Simulation summary

Within r²SCAN+rVV10, C24H35I2NO5 (P1) is found to have an average volume of carbon atoms by Bader partitioning of 8.5 Å^3, an average volume of hydrogen atoms by Bader partitioning of 6.4 Å^3, an average volume of oxygen atoms by Bader partitioning of 15.3 Å^3, an average volume of nitrogen atoms by Bader partitioning of 7.3 Å^3 and an average volume of iodine atoms by Bader partitioning of 49.4 Å^3. C$_{22}$H$_{36}$CuN$_6$O$_{12}$ (P$\bar{1}$, triclinic) was studied in r²SCAN+rVV10, where its average volume of nitrogen atoms by Bader partitioning equals 11.9 Å^3, its average volume of hydrogen atoms by Bader partitioning equals 5.1 Å^3, its average volume of copper atoms by Bader partitioning equals 10.1 Å^3, its average volume of carbon atoms by Bader partitioning equals 7.5 Å^3 and its average volume of oxygen atoms by Bader partitioning equals 16.8 Å^3. LaCu$_2$Zn$_3$ (P6/mmm, hexagonal) was studied in r2SCAN meta-GGA, where its average volume of lanthanum atoms by Bader partitioning equals 21.9 Å^3, its average volume of copper atoms by Bader partitioning equals 15.2 Å^3 and its average volume of zinc atoms by Bader partitioning equals 16.2 Å^3. Within r2SCAN meta-GGA, cubic perovskite SrTaO$_3$ (Pm$\bar{3}$m, cubic) is found to have an average volume of strontium atoms by Bader partitioning of 16.5 Å^3, an average volume of tantalum atoms by Bader partitioning of 9.8 Å^3 and an average volume of oxygen atoms by Bader partitioning of 13.1 Å^3.